First-principles data

1. monoclinic Ba₂SiSe₄ (space group No. 11): r²SCANh volume 30.8 Å³/atom
2. tetragonal CsRuF₃ (space group No. 123): r2SCAN meta-GGA largest atomic moment 2.75 μB, magnetisation 0.00 T, lead of parallel spins over the best other order -209 meV per magnetic atom
3. YFe6Al6 (space group Immm), double counting: fixed, kelvin: 600: PBEsol+DMFT at 600 K with a fixed double counting magnetic ions' share of the states at the poorer edge of the gap by DMFT, taken as 0 if there is no gap or a wide band sets it 0.0 %
4. rhombohedral SrGe(BO₃)₂ (space group No. 148): r2SCAN meta-GGA density 4.26 g/cm³, energy above competing phases 14 meV/atom, cohesive energy 6.10 eV/atom